First-principles data

compound & symmetry & system & method & remark & volume change per Y atom (from the pure host) [Å³] \\
\hline
Mo & Im$\bar{3}$m & ordered substitutional alloy with Y occupying 1/16 of the Mo sites, neutral Mo15Y cell of symmetry Pm-3m & DFT (r2SCAN) & good to about 1 Å³ & 7.4 \\